First-principles data

In substituting for Ga in La2Cu2Ga (P4/mbm) (1 in 6) was studied in HSE06 (remark: doubtful: it includes the strain energy of another functional's geometry), where its substitutional energy equals -0.26 eV.

Within r2SCAN, the (100) surface of LaAgOSe (P4/nmm) (10.2 Å film) is found to have an E<sub>vac</sub> − E<sub>VBM</sub> of 3.79 eV.

The neutral V<sub>S</sub> defect (site 6 of 8) in ZrNb<sub>2</sub>MoS<sub>8</sub> (P3m1) (36 atoms per supercell, pure elements as reference) was studied in PET-OMat-S (machine-learned potential) (remark: doubtful: it includes the strain energy of another functional's geometry), where its formation energy E<sub>f</sub> equals 2.88 eV.

Within r2SCAN+D3(BJ), a nanosheet of MoReSe<sub>4</sub> (Pmmn) (2-layer) is found to have a DOS near E<sub>F</sub> (about ±0.2 eV) of 0.462 states/eV per atom.

The neutral Pt<sub>Pd</sub> defect in MnPt<sub>4</sub>PdAs (P4/mmm) (cell size N<sub>atoms</sub> = 28) was studied in PBEsol, where its DOS near E<sub>F</sub> (about ±0.4 eV) equals 0.445 states/eV per atom, its spin polarization ratio near the Fermi energy equals 38.53 %, its net spin magnetization integrated over the cell equals 17.85 μ_B and its max. atomic spin moment m<sub>s</sub> equals 3.929 μ_B.

Within r2SCAN, the (100) Hg<sub>2</sub>SeTe surface (P-4m2) (thickness t = 15.7 Å) is found to have an electron affinity (EA) of 4.90 eV.

The I<sub>Se</sub> defect in a sheet of PtSSe (1 in every 12 substituted) was studied in PBEsol+SOC (remark: doubtful: it includes the strain energy of another functional's geometry), where its substitutional energy equals 1.06 eV.

VWGeSi<sub>3</sub> (P4mm) was studied in rMS-RPBEl (remark: doubtful: it includes the strain energy of another functional's geometry), where its E<sub>form</sub> equals -0.29 eV per atom.

The neutral Na<sub>i</sub> defect in Cs<sub>2</sub>NaNbOF<sub>5</sub> (I4mm) (30 atoms per supercell, pure elements as reference) was studied in r2SCAN+SOC (remark: doubtful: it includes the strain energy of another functional's geometry), where its formation energy E<sub>f</sub> equals 1.66 eV.

the (110) Ta<sub>3</sub>Ru<sub>4</sub>Al surface (P4/mmm) (thickness t = 4.3 Å) was studied in PBEsol, where its γ<sub>surf</sub> equals 2.48 J/m2.

the (001) MnAlSi surface (P4/nmm) (thickness t = 17.1 Å) was studied in r2SCAN, where its DOS near E<sub>F</sub> (about ±0.2 eV) equals 0.355 states/eV per atom, its spin polarization ratio near the Fermi energy equals 26.40 % and its max. atomic spin moment m<sub>s</sub> equals 2.367 μ_B.

Ba<sub>2</sub>Ag<sub>6</sub>In (P-3m1) was studied in r2SCAN-L, where its E<sub>form</sub> equals -0.21 eV per atom.

Ti<sub>2</sub>Se<sub>3</sub> (R-3c) was studied in LDA, where its DOS near E<sub>F</sub> (about ±0.2 eV) equals 0.792 states/eV per atom.

Within LDA, the Sb<sub>Pb</sub> defect in tetragonal PbTiO<sub>3</sub> (P4mm) (1 in every 8 substituted) (remark: doubtful) is found to have a net spin magnetization integrated over the cell of 0.072 μ_B and a max. atomic spin moment m<sub>s</sub> of 0.010 μ_B.

The neutral Sr<sub>La</sub> defect in SrLa<sub>2</sub>Ni<sub>9</sub> (R-3m) (cell size N<sub>atoms</sub> = 36) was studied in PBEsol, where its DOS near E<sub>F</sub> (about ±0.4 eV) equals 0.951 states/eV per atom, its spin polarization ratio near the Fermi energy equals -18.02 % and its max. atomic spin moment m<sub>s</sub> equals 0.264 μ_B.

Ba2Sr3Ca4 (C2/m) was studied in HISS+SOC, where its DOS near E<sub>F</sub> (about ±0.2 eV) equals 1.059 states/eV per atom.

the (100) ZrTe<sub>2</sub> surface (C2/m) (thickness t = 9.5 Å) was studied in optB88-vdW, where its calculated band gap equals 0.00 eV.

A nanosheet of As<sub>2</sub>Se<sub>3</sub> (P-3m1) (3-layer) was studied in r2SCAN+D3(BJ), where its electron affinity (EA) equals 4.55 eV.

NbMo2Pt2Si6 (Cm) was studied in HSE12s, where its DOS near E<sub>F</sub> (about ±0.4 eV) equals 0.362 states/eV per atom.

Within r2SCAN+rVV10, the Cu<sub>Ni</sub> defect in MgNiSi (P4/nmm) (1 in every 8 substituted) is found to have a DOS near E<sub>F</sub> (about ±0.4 eV) of 0.462 states/eV per atom.

Within PBEsol, the (001) CdTe surface (Pnma) (thickness t = 15.3 Å) is found to have a γ<sub>surf</sub> of 0.19 J/m2.

Within r2SCAN+rVV10, the Li<sub>Ti</sub> defect in ramsdellite TiO<sub>2</sub> (1 in every 8 substituted) is found to have a net spin magnetization integrated over the cell of 3 μ_B and a max. atomic spin moment m<sub>s</sub> of 1.014 μ_B.

Within PBEsol, the (001) PuB<sub>12</sub> surface (Fm-3m) (thickness t = 7.4 Å) is found to have a DOS near E<sub>F</sub> (about ±0.2 eV) of 0.457 states/eV per atom, a spin polarization ratio near the Fermi energy of 12.17 % and a max. atomic spin moment m<sub>s</sub> of 4.232 μ_B.

Within PBEsol, MgAg3 (C2/m) is found to have a DOS near E<sub>F</sub> (about ±0.4 eV) of 0.256 states/eV per atom.